Relaxed structures from a DFT study of interstitial N at the 1/2⟨111⟩ edge dislocation in Ta (Im-3m)

They can include metastable forms and reference structures, such as a clean host or a free molecule. Learned potentials proposed many of the starting structures, and made any amorphous part.

The defect in the dipole's cell (NTa414), relaxed in PBEsol with the first 227 atoms held:
415
Lattice="32.7401 0 0 0.522 27.8847 -2.6796 0 0 8.0389" pbc="T T T"
Ta 17.391 17.65 -1.373
Ta 11.855 17.828 -1.352
Ta 14.636 17.769 -1.359
Ta 17.66 22.333 -1.36
Ta 14.77 22.425 -1.352
Ta 9.01 22.459 -1.354
Ta 11.891 22.471 -1.352
Ta 8.977 27.024 -1.365
Ta 9.064 17.816 -1.35
Ta 17.841 26.846 -1.341
Ta 11.919 27.045 -1.347
Ta 14.866 26.98 -1.337
Ta 6.184 5.792 -0.051
Ta 9.29 5.956 -0.074
Ta 5.526 10.532 -0.064
Ta 8.22 10.731 -0.057
Ta 21.366 0.99 -0.026
Ta 18.372 1.148 -0.014
Ta 6.456 1.334 -0.024
Ta 15.372 1.312 -0.002
Ta 9.433 1.44 -0.022
Ta 12.394 1.43 0
Ta 24.4 5.441 -0.013
Ta 27.278 5.415 -0.011
Ta 30.16 5.448 -0.01
Ta 0.31 5.53 -0.017
Ta 21.514 5.519 -0.007
Ta 3.221 5.647 -0.031
Ta 18.609 5.633 0.006
Ta 15.654 5.775 0.022
Ta 24.496 10.09 -0.008
Ta 21.73 10.191 0.004
Ta 2.827 10.346 -0.049
Ta 18.999 10.337 0.022
Ta 16.301 10.52 0.037
Ta 13.612 10.721 0.035
Ta 10.917 10.816 -0.008
Ta 19.126 15.146 -0.025
Ta 16.416 15.313 -0.011
Ta 8.166 15.443 -0.017
Ta 13.68 15.44 -0.005
Ta 10.923 15.487 -0.01
Ta 13.757 20.134 -0.019
Ta 16.574 20.053 -0.031
Ta 10.927 20.164 -0.012
Ta 16.786 24.638 0.001
Ta 13.852 24.733 -0.004
Ta 10.933 24.766 -0.014
Ta 12.561 5.95 0.053
Ta 7.46 8.271 1.176
Ta 10.058 8.4 1.231
Ta 23.382 3.18 1.318
Ta 20.44 3.291 1.316
Ta 2.375 3.358 1.334
Ta 17.459 3.445 1.331
Ta 5.379 3.523 1.317
Ta 14.437 3.62 1.349
Ta 8.407 3.675 1.308
Ta 11.422 3.705 1.332
Ta 26.337 7.727 1.329
Ta 29.168 7.74 1.324
Ta 23.509 7.775 1.338
Ta 31.992 7.807 1.313
Ta 2.052 7.918 1.29
Ta 4.8 8.064 1.252
Ta 20.884 12.626 1.33
Ta 18.179 12.797 1.345
Ta 7.261 13.045 1.297
Ta 10 13.134 1.318
Ta 18.301 17.601 1.3
Ta 15.557 17.735 1.316
Ta 9.994 17.827 1.328
Ta 12.784 17.816 1.326
Ta 18.628 22.294 1.314
Ta 15.732 22.398 1.326
Ta 9.971 22.469 1.326
Ta 12.85 22.462 1.329
Ta 18.84 26.792 1.334
Ta 15.854 26.941 1.343
Ta 9.959 27.041 1.319
Ta 12.899 27.032 1.338
Ta 20.7 7.869 1.353
Ta 17.931 8 1.388
Ta 15.235 8.176 1.435
Ta 15.479 12.982 1.357
Ta 12.756 13.113 1.352
Ta 12.629 8.385 1.503
Ta 4.202 5.692 2.644
Ta 7.202 5.856 2.614
Ta 10.363 5.958 2.646
Ta 3.728 10.404 2.624
Ta 6.424 10.602 2.617
Ta 9.121 10.777 2.63
Ta 17.507 20.017 2.642
Ta 19.371 1.094 2.661
Ta 16.371 1.258 2.674
Ta 7.45 1.376 2.654
Ta 13.385 1.398 2.68
Ta 10.42 1.453 2.664
Ta 25.359 5.426 2.667
Ta 28.238 5.42 2.67
Ta 22.477 5.488 2.669
Ta 31.122 5.47 2.668
Ta 1.277 5.566 2.659
Ta 19.581 5.592 2.681
Ta 16.645 5.724 2.694
Ta 13.601 5.907 2.734
Ta 25.423 10.071 2.669
Ta 22.649 10.151 2.679
Ta 19.905 10.285 2.695
Ta 17.199 10.456 2.713
Ta 14.51 10.66 2.716
Ta 11.815 10.803 2.696
Ta 20.026 15.087 2.65
Ta 17.322 15.259 2.665
Ta 14.595 15.405 2.675
Ta 9.084 15.467 2.664
Ta 11.843 15.481 2.672
Ta 9.04 20.15 2.671
Ta 14.699 20.112 2.657
Ta 11.871 20.161 2.666
Ta 17.771 24.595 2.679
Ta 8.988 24.746 2.66
Ta 14.828 24.707 2.678
Ta 11.906 24.763 2.67
Ta 8.321 8.349 3.827
Ta 5.696 8.124 3.917
Ta 21.424 3.248 3.995
Ta 24.357 3.154 4
Ta 3.371 3.411 4.008
Ta 18.457 3.39 4.005
Ta 6.389 3.582 3.99
Ta 15.448 3.561 4.022
Ta 9.412 3.696 3.997
Ta 12.428 3.689 4.02
Ta 27.281 7.724 4.008
Ta 0.189 7.84 3.988
Ta 21.633 7.833 4.026
Ta 24.45 7.754 4.015
Ta 30.111 7.757 4.001
Ta 2.975 7.963 3.957
Ta 10.906 8.393 4.021
Ta 21.789 12.573 4.006
Ta 19.079 12.739 4.021
Ta 16.379 12.921 4.033
Ta 8.17 13.087 3.979
Ta 10.92 13.139 4.009
Ta 13.668 13.081 4.038
Ta 19.207 17.548 3.973
Ta 16.476 17.695 3.991
Ta 10.925 17.831 4.008
Ta 13.711 17.797 4.004
Ta 13.809 22.446 4.009
Ta 16.695 22.367 4.003
Ta 10.931 22.473 4.006
Ta 19.839 26.737 4.01
Ta 16.845 26.896 4.022
Ta 7.993 26.998 3.992
Ta 10.939 27.048 4.005
Ta 13.882 27.01 4.021
Ta 18.849 7.953 4.055
Ta 16.126 8.109 4.093
Ta 13.497 8.335 4.184
Ta 20.37 1.039 5.337
Ta 17.372 1.202 5.349
Ta 5.456 1.284 5.339
Ta 8.444 1.413 5.335
Ta 26.318 5.417 5.347
Ta 29.198 5.43 5.35
Ta 23.439 5.462 5.347
Ta 32.085 5.498 5.346
Ta 2.246 5.605 5.333
Ta 5.189 5.74 5.317
Ta 8.249 5.922 5.276
Ta 26.352 10.06 5.348
Ta 1.921 10.292 5.318
Ta 4.627 10.466 5.299
Ta 7.32 10.672 5.3
Ta 10.018 10.806 5.327
Ta 18.225 15.203 5.339
Ta 10.004 15.482 5.346
Ta 18.436 19.977 5.312
Ta 12.814 20.15 5.343
Ta 15.638 20.085 5.333
Ta 9.983 20.16 5.349
Ta 9.961 24.76 5.342
Ta 11.407 1.449 5.353
Ta 14.378 1.357 5.36
Ta 20.549 5.554 5.356
Ta 17.63 5.677 5.368
Ta 14.644 5.837 5.394
Ta 11.507 5.959 5.377
Ta 23.571 10.117 5.355
Ta 20.815 10.236 5.369
Ta 18.097 10.394 5.388
Ta 15.404 10.589 5.397
Ta 12.712 10.77 5.39
Ta 15.508 15.362 5.352
Ta 12.762 15.465 5.354
Ta 18.76 24.547 5.355
Ta 15.805 24.675 5.359
Ta 12.879 24.753 5.352
Ta 9.189 8.391 6.52
Ta 3.892 8.011 6.624
Ta 6.586 8.191 6.572
Ta 22.405 3.211 6.675
Ta 19.451 3.338 6.679
Ta 4.373 3.466 6.682
Ta 16.456 3.501 6.696
Ta 7.401 3.637 6.664
Ta 10.419 3.708 6.684
Ta 13.432 3.663 6.708
Ta 25.393 7.737 6.691
Ta 28.225 7.728 6.686
Ta 22.569 7.802 6.701
Ta 31.052 7.78 6.677
Ta 1.123 7.877 6.66
Ta 19.771 7.909 6.722
Ta 19.98 12.682 6.695
Ta 17.279 12.858 6.708
Ta 6.357 12.991 6.659
Ta 14.575 13.037 6.719
Ta 9.083 13.117 6.666
Ta 11.839 13.132 6.7
Ta 17.023 8.051 6.76
Ta 14.357 8.252 6.83
Ta 11.758 8.401 6.805
Ta 25.483 17.109 -1.4
Ta 22.794 17.292 -1.408
Ta 20.106 17.491 -1.394
Ta 26.706 21.921 -1.411
Ta 30.053 21.96 -1.365
Ta 23.559 22.052 -1.412
Ta 20.576 22.21 -1.377
Ta 26.804 26.438 -1.367
Ta 23.832 26.531 -1.368
Ta 20.837 26.684 -1.354
Ta 3.029 26.78 -1.358
Ta 6.018 26.924 -1.367
Ta 28.176 17.048 -1.318
Ta 30.881 17.175 -1.256
Ta 0.847 17.42 -1.274
Ta 3.557 17.596 -1.309
Ta 6.291 17.735 -1.337
Ta 33.072 22.149 -1.291
Ta 3.24 22.292 -1.332
Ta 6.129 22.394 -1.344
Ta 29.769 26.487 -1.346
Ta 32.762 26.616 -1.349
Ta 24.702 19.546 -0.199
Ta 27.288 19.462 -0.065
Ta 22.075 19.776 -0.108
Ta 19.355 19.932 -0.062
Ta 27.27 0.844 -0.015
Ta 24.328 0.877 -0.028
Ta 30.217 0.901 -0.003
Ta 0.453 1.022 -0.001
Ta 3.454 1.177 -0.013
Ta 27.282 10.054 -0.011
Ta 30.07 10.09 -0.012
Ta 32.837 10.194 -0.025
Ta 27.281 14.736 -0.012
Ta 24.535 14.8 -0.044
Ta 30.036 14.794 0.031
Ta 21.823 14.962 -0.039
Ta 32.751 14.954 0.035
Ta 2.71 15.146 0.011
Ta 5.426 15.316 -0.008
Ta 5.284 20.051 0.018
Ta 8.1 20.133 -0.003
Ta 25.785 24.193 -0.044
Ta 28.82 24.192 -0.019
Ta 22.757 24.327 -0.034
Ta 31.831 24.314 -0.007
Ta 2.1 24.49 -0.011
Ta 19.75 24.497 -0.012
Ta 5.076 24.627 -0.021
Ta 8.016 24.725 -0.021
Ta 2.498 19.929 0.061
Ta 29.864 19.568 0.164
Ta 32.508 19.765 0.16
Ta 24.595 21.983 1.236
Ta 26.302 3.125 1.325
Ta 29.219 3.145 1.333
Ta 32.152 3.23 1.338
Ta 26.362 12.402 1.325
Ta 29.122 12.417 1.338
Ta 23.609 12.479 1.32
Ta 31.869 12.521 1.341
Ta 1.852 12.687 1.325
Ta 4.556 12.866 1.311
Ta 26.386 17.073 1.299
Ta 23.687 17.22 1.271
Ta 21.004 17.429 1.279
Ta 7.214 17.769 1.337
Ta 27.858 21.913 1.28
Ta 21.559 22.164 1.292
Ta 4.198 22.327 1.344
Ta 7.09 22.42 1.331
Ta 27.794 26.434 1.319
Ta 24.829 26.485 1.309
Ta 30.766 26.527 1.329
Ta 21.841 26.627 1.319
Ta 1.021 26.676 1.33
Ta 4.025 26.827 1.317
Ta 7.007 26.965 1.312
Ta 29.083 17.117 1.378
Ta 31.774 17.294 1.423
Ta 1.734 17.49 1.397
Ta 4.459 17.649 1.36
Ta 31.031 22.057 1.365
Ta 1.274 22.207 1.374
Ta 25.54 19.495 2.476
Ta 1.011 10.24 2.647
Ta 25.447 14.767 2.643
Ta 22.724 14.901 2.636
Ta 22.955 19.711 2.551
Ta 20.267 19.886 2.603
Ta 26.797 24.174 2.643
Ta 23.771 24.269 2.637
Ta 22.357 0.946 2.651
Ta 25.311 0.853 2.656
Ta 28.249 0.852 2.672
Ta 31.205 0.937 2.677
Ta 1.451 1.071 2.674
Ta 4.456 1.232 2.663
Ta 28.213 10.059 2.669
Ta 30.996 10.119 2.664
Ta 28.201 14.751 2.682
Ta 30.943 14.844 2.716
Ta 0.912 15.021 2.708
Ta 3.617 15.206 2.682
Ta 6.339 15.364 2.667
Ta 28.086 19.446 2.719
Ta 3.422 19.974 2.712
Ta 6.221 20.082 2.686
Ta 29.81 24.241 2.655
Ta 20.748 24.443 2.661
Ta 32.842 24.399 2.659
Ta 3.1 24.538 2.664
Ta 6.062 24.666 2.656
Ta 0.659 19.829 2.786
Ta 30.69 19.666 2.9
Ta 25.589 21.946 3.921
Ta 27.274 3.123 4.008
Ta 30.194 3.169 4.015
Ta 0.395 3.269 4.017
Ta 24.525 12.445 4
Ta 27.283 12.396 4.008
Ta 30.04 12.44 4.02
Ta 32.781 12.567 4.017
Ta 2.757 12.742 3.998
Ta 5.458 12.928 3.984
Ta 27.285 17.06 4.01
Ta 24.584 17.16 3.954
Ta 21.899 17.363 3.954
Ta 5.379 17.692 4.026
Ta 8.141 17.796 4.012
Ta 28.748 21.978 3.969
Ta 22.547 22.116 3.965
Ta 2.281 22.254 4.032
Ta 19.599 22.254 3.988
Ta 5.169 22.364 4.016
Ta 8.052 22.443 4.007
Ta 25.813 26.461 3.987
Ta 28.777 26.457 4.005
Ta 22.837 26.577 3.993
Ta 31.759 26.574 4.008
Ta 2.021 26.721 4.007
Ta 5.022 26.876 3.994
Ta 29.987 17.14 4.071
Ta 32.694 17.329 4.08
Ta 2.652 17.541 4.054
Ta 31.985 22.099 4.091
N 30.362 20.896 4.74
Ta 26.436 19.484 5.207
Ta 23.841 19.629 5.197
Ta 26.29 0.842 5.34
Ta 23.344 0.907 5.33
Ta 29.142 10.07 5.348
Ta 31.919 10.151 5.34
Ta 26.361 14.744 5.333
Ta 23.627 14.847 5.315
Ta 20.924 15.026 5.325
Ta 7.252 15.407 5.344
Ta 21.18 19.835 5.269
Ta 24.773 24.231 5.319
Ta 27.79 24.188 5.343
Ta 1.105 24.427 5.343
Ta 21.752 24.389 5.335
Ta 4.09 24.586 5.34
Ta 7.039 24.699 5.337
Ta 29.232 0.874 5.355
Ta 32.196 0.98 5.359
Ta 2.453 1.126 5.351
Ta 29.12 14.756 5.377
Ta 31.852 14.887 5.393
Ta 1.817 15.077 5.376
Ta 4.523 15.259 5.355
Ta 1.643 19.883 5.428
Ta 4.366 20.012 5.382
Ta 7.162 20.111 5.361
Ta 30.822 24.307 5.357
Ta 29.029 19.424 5.49
Ta 31.75 19.561 5.576
Ta 25.33 3.136 6.682
Ta 28.246 3.132 6.69
Ta 31.172 3.197 6.697
Ta 1.383 3.312 6.696
Ta 25.441 12.416 6.682
Ta 28.203 12.398 6.692
Ta 22.696 12.522 6.681
Ta 30.959 12.473 6.699
Ta 0.95 12.622 6.692
Ta 3.657 12.803 6.674

The defect in the dipole's cell (NTa414), relaxed in PBEsol with the first 229 atoms held:
415
Lattice="32.7401 0 0 0.522 27.8847 -2.6796 0 0 8.0389" pbc="T T T"
Ta 11.855 17.828 -1.352
Ta 14.636 17.769 -1.359
Ta 6.124 22.392 -1.351
Ta 14.77 22.425 -1.352
Ta 9.01 22.459 -1.354
Ta 11.891 22.471 -1.352
Ta 6.016 26.922 -1.368
Ta 8.977 27.024 -1.365
Ta 6.289 17.736 -1.341
Ta 9.064 17.816 -1.35
Ta 11.919 27.045 -1.347
Ta 14.866 26.98 -1.337
Ta 6.184 5.792 -0.051
Ta 9.29 5.956 -0.074
Ta 5.526 10.532 -0.064
Ta 8.22 10.731 -0.057
Ta 3.452 1.175 -0.011
Ta 6.456 1.334 -0.024
Ta 15.372 1.312 -0.002
Ta 9.433 1.44 -0.022
Ta 12.394 1.43 0
Ta 0.31 5.53 -0.017
Ta 21.514 5.519 -0.007
Ta 3.221 5.647 -0.031
Ta 18.609 5.633 0.006
Ta 15.654 5.775 0.022
Ta 24.496 10.09 -0.008
Ta 27.282 10.057 -0.012
Ta 30.071 10.093 -0.016
Ta 21.73 10.191 0.004
Ta 32.836 10.195 -0.029
Ta 2.827 10.346 -0.049
Ta 18.999 10.337 0.022
Ta 16.301 10.52 0.037
Ta 13.612 10.721 0.035
Ta 10.917 10.816 -0.008
Ta 2.711 15.147 0.001
Ta 5.425 15.317 -0.012
Ta 16.416 15.313 -0.011
Ta 8.166 15.443 -0.017
Ta 13.68 15.44 -0.005
Ta 10.923 15.487 -0.01
Ta 5.278 20.05 0.007
Ta 8.097 20.133 -0.005
Ta 13.757 20.134 -0.019
Ta 10.927 20.164 -0.012
Ta 8.014 24.724 -0.022
Ta 13.852 24.733 -0.004
Ta 10.933 24.766 -0.014
Ta 12.561 5.95 0.053
Ta 7.46 8.271 1.176
Ta 10.058 8.4 1.231
Ta 2.375 3.358 1.334
Ta 17.459 3.445 1.331
Ta 5.379 3.523 1.317
Ta 14.437 3.62 1.349
Ta 8.407 3.675 1.308
Ta 11.422 3.705 1.332
Ta 26.337 7.727 1.329
Ta 29.168 7.74 1.324
Ta 23.509 7.775 1.338
Ta 31.992 7.807 1.313
Ta 2.052 7.918 1.29
Ta 4.8 8.064 1.252
Ta 31.87 12.525 1.331
Ta 20.884 12.626 1.33
Ta 1.853 12.686 1.319
Ta 18.179 12.797 1.345
Ta 4.556 12.866 1.307
Ta 7.261 13.045 1.297
Ta 10 13.134 1.318
Ta 15.557 17.735 1.316
Ta 7.211 17.77 1.335
Ta 9.994 17.827 1.328
Ta 12.784 17.816 1.326
Ta 7.087 22.419 1.327
Ta 9.971 22.469 1.326
Ta 12.85 22.462 1.329
Ta 15.854 26.941 1.343
Ta 7.006 26.964 1.311
Ta 9.959 27.041 1.319
Ta 12.899 27.032 1.338
Ta 20.7 7.869 1.353
Ta 17.931 8 1.388
Ta 15.235 8.176 1.435
Ta 15.479 12.982 1.357
Ta 12.756 13.113 1.352
Ta 4.455 17.65 1.35
Ta 12.629 8.385 1.503
Ta 4.202 5.692 2.644
Ta 7.202 5.856 2.614
Ta 10.363 5.958 2.646
Ta 1.011 10.242 2.645
Ta 3.728 10.404 2.624
Ta 6.424 10.602 2.617
Ta 9.121 10.777 2.63
Ta 4.454 1.229 2.664
Ta 16.371 1.258 2.674
Ta 7.45 1.376 2.654
Ta 13.385 1.398 2.68
Ta 10.42 1.453 2.664
Ta 31.122 5.47 2.668
Ta 1.277 5.566 2.659
Ta 19.581 5.592 2.681
Ta 16.645 5.724 2.694
Ta 13.601 5.907 2.734
Ta 25.423 10.071 2.669
Ta 28.213 10.061 2.667
Ta 30.996 10.12 2.661
Ta 22.649 10.151 2.679
Ta 19.905 10.285 2.695
Ta 17.199 10.456 2.713
Ta 14.51 10.66 2.716
Ta 11.815 10.803 2.696
Ta 3.613 15.205 2.676
Ta 17.322 15.259 2.665
Ta 6.336 15.366 2.664
Ta 14.595 15.405 2.675
Ta 9.084 15.467 2.664
Ta 11.843 15.481 2.672
Ta 6.216 20.083 2.682
Ta 9.04 20.15 2.671
Ta 14.699 20.112 2.657
Ta 11.871 20.161 2.666
Ta 6.058 24.664 2.655
Ta 8.988 24.746 2.66
Ta 14.828 24.707 2.678
Ta 11.906 24.763 2.67
Ta 8.321 8.349 3.827
Ta 5.696 8.124 3.917
Ta 3.371 3.411 4.008
Ta 18.457 3.39 4.005
Ta 6.389 3.582 3.99
Ta 15.448 3.561 4.022
Ta 9.412 3.696 3.997
Ta 12.428 3.689 4.02
Ta 27.281 7.724 4.008
Ta 0.189 7.84 3.988
Ta 21.633 7.833 4.026
Ta 24.45 7.754 4.015
Ta 30.111 7.757 4.001
Ta 2.975 7.963 3.957
Ta 10.906 8.393 4.021
Ta 21.789 12.573 4.006
Ta 32.78 12.575 4.008
Ta 2.755 12.745 3.994
Ta 19.079 12.739 4.021
Ta 5.456 12.93 3.983
Ta 16.379 12.921 4.033
Ta 8.17 13.087 3.979
Ta 10.92 13.139 4.009
Ta 13.668 13.081 4.038
Ta 5.37 17.695 4.024
Ta 16.476 17.695 3.991
Ta 8.136 17.797 4.011
Ta 10.925 17.831 4.008
Ta 13.711 17.797 4.004
Ta 8.049 22.442 4.005
Ta 13.809 22.446 4.009
Ta 10.931 22.473 4.006
Ta 5.021 26.875 3.994
Ta 7.993 26.998 3.992
Ta 10.939 27.048 4.005
Ta 13.882 27.01 4.021
Ta 18.849 7.953 4.055
Ta 16.126 8.109 4.093
Ta 13.497 8.335 4.184
Ta 5.456 1.284 5.339
Ta 8.444 1.413 5.335
Ta 32.085 5.498 5.346
Ta 2.246 5.605 5.333
Ta 5.189 5.74 5.317
Ta 8.249 5.922 5.276
Ta 26.352 10.06 5.348
Ta 29.143 10.073 5.346
Ta 31.918 10.155 5.336
Ta 1.921 10.292 5.318
Ta 4.627 10.466 5.299
Ta 7.32 10.672 5.3
Ta 10.018 10.806 5.327
Ta 18.225 15.203 5.339
Ta 7.25 15.409 5.342
Ta 10.004 15.482 5.346
Ta 12.814 20.15 5.343
Ta 15.638 20.085 5.333
Ta 9.983 20.16 5.349
Ta 7.038 24.697 5.336
Ta 9.961 24.76 5.342
Ta 11.407 1.449 5.353
Ta 14.378 1.357 5.36
Ta 20.549 5.554 5.356
Ta 17.63 5.677 5.368
Ta 14.644 5.837 5.394
Ta 11.507 5.959 5.377
Ta 23.571 10.117 5.355
Ta 20.815 10.236 5.369
Ta 18.097 10.394 5.388
Ta 15.404 10.589 5.397
Ta 12.712 10.77 5.39
Ta 4.518 15.263 5.351
Ta 15.508 15.362 5.352
Ta 12.762 15.465 5.354
Ta 7.156 20.11 5.358
Ta 12.879 24.753 5.352
Ta 9.189 8.391 6.52
Ta 3.892 8.011 6.624
Ta 6.586 8.191 6.572
Ta 4.373 3.466 6.682
Ta 16.456 3.501 6.696
Ta 7.401 3.637 6.664
Ta 10.419 3.708 6.684
Ta 13.432 3.663 6.708
Ta 25.393 7.737 6.691
Ta 28.225 7.728 6.686
Ta 22.569 7.802 6.701
Ta 31.052 7.78 6.677
Ta 1.123 7.877 6.66
Ta 19.771 7.909 6.722
Ta 0.948 12.629 6.683
Ta 19.98 12.682 6.695
Ta 3.656 12.804 6.67
Ta 17.279 12.858 6.708
Ta 6.357 12.991 6.659
Ta 14.575 13.037 6.719
Ta 9.083 13.117 6.666
Ta 11.839 13.132 6.7
Ta 17.023 8.051 6.76
Ta 14.357 8.252 6.83
Ta 11.758 8.401 6.805
Ta 25.483 17.113 -1.366
Ta 22.793 17.28 -1.393
Ta 20.101 17.482 -1.398
Ta 17.387 17.65 -1.376
Ta 23.629 22.039 -1.419
Ta 20.606 22.199 -1.383
Ta 17.669 22.329 -1.366
Ta 26.826 26.516 -1.41
Ta 29.772 26.487 -1.353
Ta 23.816 26.55 -1.399
Ta 20.823 26.68 -1.374
Ta 3.024 26.772 -1.358
Ta 17.839 26.839 -1.35
Ta 28.175 17.056 -1.288
Ta 30.882 17.223 -1.285
Ta 0.834 17.43 -1.296
Ta 3.542 17.6 -1.323
Ta 33.049 22.158 -1.313
Ta 3.235 22.284 -1.334
Ta 32.756 26.613 -1.346
Ta 26.861 21.972 -1.244
Ta 30.024 21.977 -1.238
Ta 24.679 19.575 -0.174
Ta 25.621 24.43 -0.165
Ta 22.056 19.752 -0.118
Ta 19.354 19.933 -0.071
Ta 22.73 24.335 -0.06
Ta 24.325 0.897 -0.044
Ta 27.282 0.859 -0.034
Ta 30.222 0.897 -0.004
Ta 0.451 1.019 -0.002
Ta 21.356 0.988 -0.034
Ta 18.368 1.144 -0.02
Ta 24.4 5.446 -0.014
Ta 27.281 5.42 -0.013
Ta 30.162 5.45 -0.013
Ta 27.286 14.733 0.008
Ta 24.536 14.806 -0.029
Ta 30.037 14.79 0.032
Ta 21.82 14.956 -0.037
Ta 32.75 14.966 0.016
Ta 19.123 15.143 -0.025
Ta 2.489 19.924 0.038
Ta 16.573 20.053 -0.033
Ta 28.718 24.163 0.033
Ta 31.836 24.33 0.005
Ta 2.112 24.489 -0.01
Ta 19.765 24.484 -0.029
Ta 5.078 24.627 -0.023
Ta 16.794 24.633 -0.004
Ta 27.256 19.458 0.082
Ta 32.497 19.773 0.082
Ta 29.864 19.517 0.184
N 26.837 23.009 0.688
Ta 24.874 22.025 1.245
Ta 26.308 3.14 1.323
Ta 23.38 3.19 1.313
Ta 29.227 3.15 1.33
Ta 32.155 3.228 1.339
Ta 20.436 3.292 1.314
Ta 26.36 12.4 1.331
Ta 29.123 12.414 1.34
Ta 23.61 12.48 1.324
Ta 26.377 17.066 1.335
Ta 23.686 17.216 1.291
Ta 21 17.419 1.28
Ta 18.295 17.6 1.296
Ta 21.611 22.149 1.282
Ta 4.199 22.323 1.339
Ta 18.643 22.291 1.306
Ta 15.736 22.399 1.325
Ta 27.778 26.473 1.318
Ta 30.75 26.51 1.331
Ta 21.821 26.635 1.305
Ta 24.788 26.564 1.324
Ta 1.017 26.666 1.331
Ta 4.025 26.828 1.318
Ta 18.837 26.788 1.325
Ta 29.081 17.079 1.396
Ta 31.782 17.296 1.398
Ta 1.734 17.489 1.377
Ta 31.133 22.045 1.394
Ta 1.298 22.201 1.362
Ta 28.229 21.726 1.491
Ta 25.558 19.517 2.542
Ta 22.957 19.688 2.534
Ta 25.305 0.89 2.643
Ta 22.337 0.967 2.643
Ta 22.722 14.896 2.641
Ta 20.024 15.083 2.65
Ta 20.275 19.884 2.592
Ta 17.508 20.018 2.637
Ta 26.811 24.132 2.582
Ta 23.776 24.278 2.608
Ta 20.767 24.422 2.642
Ta 28.256 0.86 2.661
Ta 31.203 0.926 2.681
Ta 1.448 1.068 2.675
Ta 19.36 1.095 2.654
Ta 25.359 5.435 2.666
Ta 28.24 5.424 2.667
Ta 22.476 5.494 2.668
Ta 28.21 14.731 2.699
Ta 25.448 14.767 2.663
Ta 30.946 14.839 2.709
Ta 0.909 15.031 2.691
Ta 3.41 19.971 2.705
Ta 29.825 24.199 2.704
Ta 32.849 24.38 2.681
Ta 3.107 24.538 2.665
Ta 17.777 24.587 2.67
Ta 30.693 19.656 2.813
Ta 0.647 19.83 2.752
Ta 28.115 19.356 2.906
Ta 22.612 22.09 3.948
Ta 27.283 3.134 4.002
Ta 24.359 3.167 3.992
Ta 30.2 3.167 4.014
Ta 0.396 3.266 4.018
Ta 21.42 3.254 3.993
Ta 24.525 12.444 4.005
Ta 27.282 12.393 4.015
Ta 30.043 12.441 4.02
Ta 24.585 17.158 3.977
Ta 21.897 17.347 3.961
Ta 2.633 17.549 4.045
Ta 19.201 17.545 3.967
Ta 25.71 21.93 4.017
Ta 2.265 22.244 4.039
Ta 19.62 22.244 3.978
Ta 5.162 22.358 4.014
Ta 16.7 22.366 3.999
Ta 28.769 26.444 3.996
Ta 25.814 26.475 3.968
Ta 22.826 26.575 3.966
Ta 31.745 26.557 4.013
Ta 2.019 26.718 4.006
Ta 19.829 26.729 3.993
Ta 16.844 26.892 4.015
Ta 27.278 17.028 4.054
Ta 29.99 17.148 4.077
Ta 32.676 17.367 4.072
Ta 32.061 22.117 4.076
Ta 28.959 21.906 4.185
Ta 23.81 19.603 5.184
Ta 24.777 24.234 5.245
Ta 23.328 0.931 5.323
Ta 26.289 0.856 5.327
Ta 29.236 0.863 5.348
Ta 20.355 1.043 5.331
Ta 17.369 1.202 5.347
Ta 26.319 5.42 5.346
Ta 29.201 5.433 5.346
Ta 23.439 5.466 5.346
Ta 23.626 14.845 5.324
Ta 20.922 15.017 5.325
Ta 26.404 19.504 5.341
Ta 21.173 19.826 5.259
Ta 18.435 19.976 5.302
Ta 27.796 24.191 5.336
Ta 21.765 24.367 5.305
Ta 18.769 24.534 5.338
Ta 4.097 24.584 5.339
Ta 32.199 0.972 5.36
Ta 2.451 1.123 5.352
Ta 26.366 14.742 5.358
Ta 29.126 14.754 5.391
Ta 31.847 14.906 5.381
Ta 1.811 15.087 5.368
Ta 1.566 19.878 5.414
Ta 4.344 20.011 5.373
Ta 30.818 24.261 5.38
Ta 1.112 24.433 5.357
Ta 15.809 24.671 5.358
Ta 31.595 19.715 5.46
Ta 28.99 19.464 5.589
Ta 25.333 3.144 6.677
Ta 28.255 3.135 6.684
Ta 22.399 3.216 6.675
Ta 31.175 3.193 6.695
Ta 1.383 3.311 6.696
Ta 19.446 3.34 6.68
Ta 25.441 12.419 6.688
Ta 28.203 12.399 6.697
Ta 22.697 12.522 6.684
Ta 30.959 12.48 6.697
